{"formula": "MgCu2P2", "sg": "P-3m1", "xc": "DFT (r2SCAN)", "nearest-neighbour Cu–P distance [Å]": 2.31, "nearest-neighbour Mg–P distance [Å]": 2.72}
{"formula": "Ag2NiPdF6", "sg": "No. 2", "xc": "r2SCAN+U", "nearest-neighbour Ni–F distance [Å]": 1.95, "nearest-neighbour Pd–F distance [Å]": 1.96, "nearest-neighbour Ag–F distance [Å]": 2.33}